Computed values

When an O atom (bonded to 2 In and 1 Ga; 3.36 Å from the defect) at an O vacancy holding one H (charge -1; as H on metal; the missing O was bonded to 4 Zn; nearest metals Zn at 1.5 Å, Zn at 1.7 Å, In at 2.1 Å, Zn at 2.7 Å and Zn at 3.3 Å) in amorphous oxide with a metal composition of In:Ga:Zn = 1:1:4 is calculated with DFT-r2SCAN (remark: such values missed their lab check; a learned potential made the glass; it may ionize in a larger cell; metals trap two of the electrons, and in HSE06 such forms are almost never as stable as charge +1), the C_Q (e²qQ/h) of ¹⁷O is 4.74 MHz and the asymmetry ηQ of the quadrupole coupling tensor is 0.17.

We ran HSE06 on r2SCAN geometries on an O atom (bonded to 2 Ga and 1 Zn; 3.02 Å from the defect) at an O vacancy holding one H (charge +1; as H on metal; the missing O was bonded to 3 Ga; nearest metals Ga at 1.8 Å, Ga at 2.3 Å, Ga at 2.8 Å, Ga at 3.0 Å and Ga at 3.1 Å) in amorphous oxide with a metal composition of In:Ga:Zn = 1:4:1 (remark: such values missed their lab check; a learned potential made the glass) and found that its C_Q (e²qQ/h) of ¹⁷O is 5.32 MHz.

We ran rev-vdW-DF2 on (CH3)3CN* on tetragonal MoSi2(110) (Mo/Si termination) and found that its net atoms-in-molecules (AIM) charge of the adsorbate is -1.38 e, its adsorption-induced work function change at a coverage of one adsorbate per 1.25 nm² is -0.53 eV and its highest harmonic wavenumber of the adsorbate is 3010 cm^-1.

When the loss of Br⁻ from CHFBrI on gas-phase electron attachment to leave neutral CHFI is calculated with CCSD(T)//ωB97X-D3(BJ) (remark: not checked against measurements), the 0 K thermochemical limit for the reaction is -0.54 eV.

When the reaction HI* + O* → OH* + I* on Al/Ni-terminated NiAl(110) is calculated with rev-vdW-DF2 (remark: this method missed its lab check; no saddle, as the path falls straight to the products; the top lies below the separated reactants or products), the activation energy along the proposed path, from separately adsorbed reactants is -0.04 eV.

When Ag at an interstitial site in InAs is calculated with r2SCAN+rVV10 with HSE06 band edges (remark: a lower state may be missing; this method missed its lab check), the most positive stable charge state is 1 e and the lowest stable defect charge state is 0.00 e.

We ran DFT-PBEsol on TiO2 anatase ((001) epilayer with -2% biaxial strain, sp. gr. I41/amd) (remark: not checked against measurements) and found that its lowest zone-centre optical mode frequency (24-atom cell, LO–TO splitting neglected) is 56 cm^-1 and its highest zone-centre optical phonon frequency in the 24-atom cell without LO-TO splitting is 840 cm^-1.

When wz-GaN with a cation-site La concentration of 16.7% ((0001) film, εxx = εyy = +3%, single SQS cell (Ga40La8N48)) is calculated with DFT (LDA) (remark: not checked against measurements), the thickness-extensional coupling factor squared, k_t² is 5.1 %.

When the complex formed by a F dopant on an O site and a vacant Al site in alpha-Al2O3 (R-3c, rhombohedral) (charge -1, spin 1/2, about C1 symmetry, nucleus: Al with 6 O at 1.75 to 2.08 Å, 1.94 Å from the atom with the most spin) is calculated with DD-PBE0 on HSE06 geometries, the ²⁷Al CQ is -6.36 MHz and the spin density integrated over the atom's Voronoi cell is -0.006 electrons.

We ran harmonic transition-state theory on r2SCAN+rVV10//rev-vdW-DF2 on the reaction Ru(EtCp)2* → Ru(EtCp)* + (EtCp)* on Ru(10-11) (remark: the same calculation in rev-vdW-DF2 missed its lab check on barriers; the saddle is mainly another motion than the bond's breaking) and found that its log10 of the forward rate constant in s⁻¹ at 200 °C is -1.0, its log10 of the forward rate constant in s⁻¹ at 300 °C is 1.5, its log10 of the forward rate constant in s⁻¹ at 400 °C is 3.3, its log10 of the reverse rate constant in s⁻¹ at 300 °C, per site at unit coverages is -26.6 and its log10 of the probability of reaction per surface impingement from the gas at 300 °C is 0.0.

When the [001] step on the (110) surface of Ag (Fm-3m, cubic) (unreconstructed monatomic step, vicinal (650) surface, terrace width 15.8 Å, Ag atom with coordination number 6 (cutoff 3.44 Å)) is calculated with DFT-PBEsol, the outward displacement from the bulk position normal to the vicinal surface is -0.18 angstrom, the average bond length change relative to bulk is -2.4 % and the occupied d-band center relative to the Fermi level is -4.00 eV.

We ran transition-state theory on optB88-vdW//r2SCAN+rVV10 on the reaction [C6H5N]H* + SiH3(NiPr2) → [C6H5N]SiH3* + HNiPr2 (SiH3(NiPr2) = (diisopropylamino)silane) at a full inhibitor layer of aniline (bound by aniline → C6H6N* + ½ H2; 2.6 per nm²) on bare (110) face of molybdenum (1.54 nm² supercell, gas pressure 10 Pa) (remark: not checked against measurements; an unconfirmed saddle; with estimated vibrations) and found that its log10 of the first-order rate constant for reaction of the adsorbed species, in s⁻¹, at 250 °C is -5.0.

When a (001) superlattice composed of the perovskites SrTiO3 and BaZrO3 (2 and 2 cation planes in turn, stress-free, space group Pc, pseudocubic axes a ≤ b) is calculated with DFT (LDA) (remark: not checked against measurements; the cell is polar, so this may be a frozen ferroelectric's response; omits the quantum motion that keeps real SrTiO3 non-polar), the ionic dipole moment per unit volume from formal charges is 18.2 μC/cm².

When the cleavage of the Si–O bond by NH3 in water for the Si(OSiH3)(OH)2-OSiH3 cluster model of SiO2 (extra explicit waters: 3, etchant: 1 M, mechanism: associative) is calculated with PBE0-D3(BJ)/SMD//B3LYP-D4 (remark: this method missed its lab check), the G(reactant complex) − G(separated reactants) at 25 °C is 7.1 kJ mol⁻¹, the Gibbs free energy change at 25 °C from the separated reactants to transition state 1 (Si-N bond-forming step) is 57.5 kJ mol⁻¹, the ΔG(INT1, adduct) at 25 °C relative to separated reactants is 43.8 kJ mol⁻¹, the Gibbs free energy of TS2 (Si–O bond formation) relative to the separated reactants at 25 °C is 90.5 kJ mol⁻¹, the relative Gibbs energy of the adduct INT2 (25 °C, separated reactants as zero) is 87.0 kJ mol⁻¹ and the free energy at 25 °C of the third activated complex (3 hydrogen transfers) with the separated reactants taken as zero is 120.3 kJ mol⁻¹.

When the etch step (*Ge)2(*SiH)SiH + H(g) → (*Ge)2SiH2 + *SiH• (H• breaking the Si-Si dimer bond; Ge in place of two of the site's Si neighbours) on Si(100) 2×1 with both atoms of every dimer bearing one H (simulation cell with a 1.18 nm² cross-section parallel to the surface) is calculated with RPBE//r2SCAN+rVV10 (remark: not checked against measurements), the ΔE from the separated reactants to the product is -1.10 eV.

We ran CCSD(T)//ωB97X-D3(BJ) on dissociative electron attachment to gas-phase ReI3 yielding ReI2⁻ + I (remark: not checked against measurements) and found that its 0 K thermochemical limit for the reaction is -0.35 eV.

When a Ga atom (bonded to 4 O at 1.83 to 1.92 Å) in amorphous oxide with a metal composition of In:Ga:Zn = 1:3:2 (quenched structure 4, no defects) is calculated with LAK on r2SCAN geometries (remark: such values missed their lab check; a learned potential made the glass), the ⁷¹Ga C_Q is 21.7 MHz.

We ran DFT-HSE06 on a H dopant on an O site in rutile GeO2 (P42/mnm, tetragonal) (remark: a further charge may be stable; this method missed its lab check) and found that its most positive stable charge state is 1 e and its lowest stable defect charge state is 0.00 e.

When wz-ZnO with La and compensating vacancies on 4.17% and 2.08% of the cation lattice sites, respectively (zero stress, one Zn45La2O48 special quasirandom structure (SQS)) is calculated with DFT-r2SCAN (remark: not checked against measurements), the c-axis longitudinal speed of sound under open-circuit conditions is 6.09 km/s.

When the dissociation of adsorbed Al(CH3)3Cl into adsorbed Al(CH3)3 and Cl on the Al/Sc-terminated Al3Sc(111) surface is calculated with rev-vdW-DF2 (remark: this method puts whole depositions too far uphill; an adsorbate has partly split), the ΔE_rxn (species adsorbed separately) is -0.41 eV.

We ran HSE06-D3//r2SCAN+rVV10 on SiMe3(NMe2) adsorbed on hydroxylated bixbyite In2O3(111), with 3.4 bridging OH per nm² (coverage 0.56 per nm², intact) (remark: not checked against measurements) and found that its adsorption energy (negative if bound) is -1.03 eV.

We ran HSE06 + transition-state theory with r2SCAN prefactors on V_O–2H complex in low-density a-InGaZnO4 (5.53 g/cm³) (site-averaged) (remark: a learned potential made the glass; not checked against measurements) and found that its log10(rate/s⁻¹) at T = 100 °C, metal-bound H hopping to another metal by the lowest-barrier path, charge 0 is 1.4, its log10(rate/s⁻¹) at T = 250 °C, metal-bound H hopping to another metal by the lowest-barrier path, charge 0 is 4.7 and its log10(rate/s⁻¹) at T = 400 °C, metal-bound H hopping to another metal by the lowest-barrier path, charge 0 is 6.5.

We ran LC-ωPBE-D3(BJ)/SMD//B3LYP-D4 on the aqueous cleavage of the Si-C bond of Si(OH)3-CH2Cl (a cluster model of a low-k film, as made or after a plasma) by HF (extra explicit waters: 3, etchant: 1 M, mechanism: associative) (remark: this method missed its lab check; the change with temperature is unreliable) and found that its log10 of the Eyring rate constant per bond (s⁻¹) at 80 °C and 1 M etchant is -12.6.

We ran r2SCAN+rVV10 on a protonic defect bonded to O at the (100) 180° domain wall of ferroelectric orthorhombic HfO2 (space group Pca2₁) (with the tetragonal pattern reversed and the polar layers in register, charge +1, defect at (0.25, 0.75, 0.25) of the non-polar parent's cell, 3-fold O site, one defect per 51 Å² of wall) (remark: not checked against measurements; uncorrected for its images' field, which can attract the wall) and found that its defect binding energy at the domain wall, where positive values favour binding is 0.348 eV and its energy difference between the two domains (absolute value) is 0.001 eV.